First-principles data

[PBE] rock-salt ScN [Fm-3m], (001) surface, 6.7 Å film: ionization potential = 3.51 eV
[PBE] CdSiN2 [R3m], (11-20) surface, 4.7 Å film: ionization potential = 5.13 eV
[optB88-vdW] Ba2N2C2S2ICl [Pm]: average volume per atom = 25.3 Å3/atom
[WC] fcc lanthanum, Cd_La, on 1 of 27 sublattice sites: D(E) averaged from about 0.4 eV below to about 0.4 eV above EF = 1.641 states/eV per atom
[HSE06] Sc2Ge2Te5 [P-3m1]: calculated largest spacing between adjacent energy levels near the Fermi level = 1.030 eV, calculated E_LUMO − E_HOMO = 1.030 eV
[PBE] WTeO6 [R-3], Nb_Te, 1 in every 4, with +1% equibiaxial strain parallel to (0001) in the ordered crystal's frame (remark: doubtful: the moment doesn't fit the electron count, so bands are partly filled on this k-mesh): cell spin magnetic moment = 0.843 Bohr magnetons, largest atomic spin magnetic moment = 0.043 Bohr magnetons
[PBE0@PBE] MgZnO2 [Pmn21], (100) surface, 6.6 Å film: ionization potential = 7.65 eV
[AM05] WTaN2 [Pmc2_1]: D(E) averaged from about 0.4 eV below to about 0.4 eV above EF = 0.389 states/eV per atom
[LDA] K2NiF4-type barium orthoplumbate, (001) surface, 6.6 Å thin film: ionization potential = 3.55 eV
[PBE] ZrBaPI [R3m], (11-20) surface, 4.1 Å thin film: E_vac − EF = 2.42 eV
[PBE] Ni2BaAs2 [C2/m], (001) surface, 11.9 Å thin film: D(E) averaged from about 0.2 eV below to about 0.2 eV above EF = 0.677 states/eV per atom
[PBE+D3] HgCdMgTe3 [P3m1], Cl_Te (next to 4 Mg), on 1 of 24 sublattice sites: calculated E_LUMO − E_HOMO = 0.000 eV
[LAK] In3AlCdMgS8 [R3m] (remark: doubtful: it includes the strain energy of another functional's geometry): E_form = -1.07 eV per atom
[PBE0@PBE] Sb2Se3 [Pnma], sheet, 2 layers: calculated smallest valence-to-conduction band gap at the same k-point = 1.950 eV; vs experimental value: bulk Sb2Se3 (orthorhombic, Pnma): smallest direct gap 1.17 eV (298 K)
[PET-OMAD-S (machine-learned potential)] Ru2LaP2 [I4/mmm], neutral Ru_La, relative to the pure elements, supercell of 25 atoms: ΔEf = 3.86 eV
[PBE] manganese sulfide (MnS) [Fm-3m], (001) surface, 14.9 Å thin film (remark: not the ground state): D(E) averaged from about 0.2 eV below to about 0.2 eV above EF = 0.556 states/eV per atom, spin polarisation near the Fermi level = -24.15 %, largest atomic spin magnetic moment = 3.928 Bohr magnetons